Simulation summary

crystal	symmetry	case	theory	remark	result
LaInOSe2	Aem2	(110) surface, 10.6 Å film	HISS	-	E_vac − E_CBM 3.45 eV
Sc5Se4S	Immm	(010) surface, 8.0 Å film	GGA-PBEsol	-	electron work function 3.01 eV
rhombohedral C4 Cr2 Nb1 Ta1	R3̄m	(112̄0) facet, thickness t = 7.7 Å	r2SCAN+rVV10	-	electronic DOS in a window of about ±0.2 eV centered on the Fermi energy 0.406 states/eV per atom; spin polarisation near the Fermi level 43.86 %; highest spin moment of any atom 2.384 Bohr magnetons
YAgAl	P-62m	-	GGA-PBEsol	-	softest optical mode frequency at q = 0 (negative if unstable) 93.09 cm^-1
TaNbVW	F-43m	(110) surface, 6.7 Å film	HISS+SOC	-	electronic DOS in a window of about ±0.2 eV centered on the Fermi energy 0.801 states/eV per atom
NbCo2Te3	P21/m	-	rVV10	-	mean layer spacing 6.927 Å
HfZr2NbS8	C2/m	sheet, 2 layers	r²SCAN	-	electronic DOS in a window of about ±0.2 eV centered on the Fermi energy 0.322 states/eV per atom
In4Al2N3P3	Cm	S substituting for P (next to 2 Al and 2 In), 1 in 9	DFT-LDA	doubtful: it includes the strain energy of another functional's geometry	energy of substitution -1.49 eV
cubic As1 Pd1 Ru1	F4̄3m	(110) facet, thickness t = 8.1 Å	PET-MAD-S 1.6 (machine-learned potential)	-	surface energy γ 1.59 J m-2
SrPd3Si	P4/nmm	neutral Sr vacancy, 40-atom cell, from the pure elements	r²SCAN	doubtful	formation energy 4.23 eV
orthorhombic Al5 Au1 Pt1 Sr1	Imm2	(100) facet, thickness t = 10.3 Å	HSE	-	electronic DOS in a window of about ±0.2 eV centered on the Fermi energy 0.318 states/eV per atom
Al5 Pd2 Zr1	-	(100)-oriented film, approximately 10 Å thick, indexed in the ordered unit cell, with In on the outermost Al sites	HSE	-	electron work function 4.23 eV
cubic BaFeO₃	-	Zr_{Ba}, 1-in-8 replacement	GGA-PBEsol	-	energy of substitution -1.79 eV
rhombohedral Se3 Te2 Zn5	R3m	(112̄0) facet, thickness t = 4.1 Å	vdW-DF	-	E_vac − E_VBM 5.63 eV
tetragonal As2 Cu1 U1	P4/nmm	(100) facet, thickness t = 7.8 Å	r²SCAN	doubtful: it includes the strain energy of another functional's geometry	surface energy γ 1.15 J m-2
tetragonal Ir5 Mg1 Mo4	P4/mmm	(101) facet, thickness t = 11.0 Å	GGA-PBEsol	-	electron work function 4.40 eV
tetragonal Au2 Cu3	P4/m	Ag_{Au}, 1-in-12 replacement	r²SCAN	-	electronic DOS in a window of about ±0.4 eV centered on the Fermi energy 0.276 states/eV per atom
Sn3S4Se2	R3	sheet, 1 layer	r2SCAN+D3(BJ)	-	CBM effective mass 0.35 m0
Cu	Fm-3m	Ge substituting for Cu, 1 in 27	DFT-LDA	-	electronic DOS in a window of about ±0.4 eV centered on the Fermi energy 0.312 states/eV per atom
triclinic As1 Ga6 P4 Sb1	P1	-	HSE	-	ΔE_f -0.29 eV per atom
monoclinic As1 Hf2 Ni1	P2₁/m	-	HISS	-	theoretical energy gap 0.00 eV
monoclinic S1 Ta3 Te7 W1	Cm	-	r2SCAN+rVV10	doubtful: the cell's symmetry or starting geometry may have kept it from a lower structure	electronic DOS in a window of about ±0.4 eV centered on the Fermi energy 0.559 states/eV per atom
tetragonal B2 Fe1 Rh5 Ti2	P4/mbm	neutral Fe_{Ti}, periodic cell with 40 atoms	HSE	-	electronic DOS in a window of about ±0.4 eV centered on the Fermi energy 0.233 states/eV per atom; spin polarisation near the Fermi level -3.08 %; total spin magnetic moment of the cell 22.89 Bohr magnetons; highest spin moment of any atom 3.671 Bohr magnetons
trigonal S1 Se3 Sn1 Ti1	P3m1	-	rVV10	-	electronic DOS in a window of about ±0.4 eV centered on the Fermi energy 0.302 states/eV per atom
rhombohedral Co4 Ti3 Zn1	R3̄m	Nb_{Ti} (14-fold site), 1-in-12 replacement	r2SCAN+rVV10	doubtful: it includes the strain energy of another functional's geometry	energy of substitution 0.63 eV
beta-nickel monoaluminide	-	Mg_{Ni}, 1-in-16 replacement	GGA-PBEsol	-	electronic DOS in a window of about ±0.4 eV centered on the Fermi energy 0.412 states/eV per atom
geikielite (magnesium titanate)	R3̄	Pd_{Mg}, 1-in-8 replacement	SevenNet-0+D3(BJ) (machine-learned potential)	-	energy of substitution 6.00 eV
tetragonal Ru1 Ta4 W1	P4/mmm	(110) facet, thickness t = 6.8 Å	r²SCAN	-	theoretical energy gap 0.00 eV
monoclinic As2 Ga6 P1 Sb3	C2	-	r²SCAN	-	CBM effective mass 0.04 m0
monoclinic niobium diphosphide	C2/m	(110) facet, thickness t = 12.0 Å	r²SCAN	-	electron work function 5.11 eV
half-Heusler ZrNiGe	F-43m	-	HSE	doubtful: it includes the strain energy of another functional's geometry	ΔE_f -0.90 eV per atom
orthorhombic B2 Ca1 S4	Cccm	-	r²SCAN	-	lattice parameter a 5.177 Å; unit-cell parameter b 9.857 Å; c lattice constant 9.886 Å